{"formula": "SrPbCl4", "sg": "R-3m", "xc": "PBEsol", "average electronic part of the relative permittivity": 3.751, "n∞ (orientational average)": 1.937, "refractive index difference ne − no": -0.015}
{"formula": "Cu2PbTiSe4", "sg": "I-4", "xc": "PBE", "electron band mass [m0]": 1.92}
{"formula": "BiSb", "sg": "Pm-3m", "xc": "PBE", "calculated VBM–CBM gap [eV]": 0.00}
{"formula": "Mg2LaSbO6", "sg": "R-3", "xc": "PBEsol", "min. optical phonon freq. at Γ (imag. as negative) [cm^-1]": 95.50, "average electronic part of the relative permittivity": 3.835, "n∞ (orientational average)": 1.958, "refractive index difference ne − no": 0.002}
{"formula": "Sn2Ge3S5", "sg": "C2/m", "xc": "PBE", "density [g cm⁻³]": 4.629, "mean NN distance [Å]": 2.676, "lattice parameter along the a axis [Å]": 13.27, "unit cell dimension b [Å]": 3.952, "lattice parameter c [Å]": 9.652, "cell angle beta (conventional cell) [°]": 119.3}
{"formula": "Zr2S2SeTe", "case": "nanosheet", "xc": "r2SCAN", "electron affinity χ [eV]": 5.44}
{"formula": "anticotunnite Cs2Se", "case": "started as P21/c", "xc": "r2SCAN", "enthalpy of formation [eV/atom]": -1.28}
{"formula": "Ir4Ni4Ge3Si5", "sg": "Pm", "xc": "PBEsol", "density [g cm⁻³]": 10.43, "mean NN distance [Å]": 2.353, "lattice parameter along the a axis [Å]": 5.954, "unit cell dimension b [Å]": 3.414, "lattice parameter c [Å]": 10.67, "cell angle beta (conventional cell) [°]": 90.08}